Computed values

triclinic C7H5ON [P-1, triclinic]
functional: r2SCAN+rVV10
hole mass (at 10° from b): 10 m_e
hole mass (at 14° from the normal to the bc plane): 18 m_e

LaBN2 [P-1]
functional: r2SCAN meta-GGA
hole mass (at 14° from the normal to the ab plane): 1.2 m_e
hole mass (at 26° from b): 2.1 m_e
hole mass (at 26° from the normal to the bc plane): 2.8 m_e